r2SCAN+U gives trigonal FrMo₃O₈ [P-3m1, #164] a DOS effective mass md* of the conduction band of 4.9 m₀, an effective density of states in the conduction band at 300 K of 2.7e+20 per cm³, an energy separation to the next conduction band of the same spin of 0.09 eV, a hole effective mass mp* of 2.9 m₀, a hole DOS mass mdh of 7.0 m₀ and an effective DOS Nv (T = 300 K) of 4.6e+20 per cm³.
r2SCAN+U gives orthorhombic CdInCrO₄ [Imma, #74] a DOS effective mass md* of the conduction band of 0.31 m₀, an effective density of states in the conduction band at 300 K of 4.3e+18 per cm³, an energy separation to the next conduction band of the same spin of 0.75 eV, a hole effective mass mp* of 3.7 m₀, a hole DOS mass mdh of 6.4 m₀ and an effective DOS Nv (T = 300 K) of 4.1e+20 per cm³.